Calculated properties

Ga₂Np [P6/mmm] by r2SCAN -> mean Bader charge (Np) 1.35 e, mean Bader charge (Ga) -0.68 e
Zr3NbO [Pm-3m] by r2SCAN -> mean Bader charge (Zr) 0.93 e, mean Bader charge (Nb) -1.24 e, mean Bader charge (O) -1.55 e
TiInTe₂ [R3m] by r2SCAN+rVV10 -> mean Bader charge (In) 0.52 e, mean Bader charge (Ti) 1.41 e, mean Bader charge (Te) -0.97 e
CeNa₂Sb₂S₆ [C2/m] by r2SCAN+rVV10 -> mean Bader charge (Na) 0.86 e, mean Bader charge (Ce) 1.94 e, mean Bader charge (Sb) 1.32 e, mean Bader charge (S) -1.05 e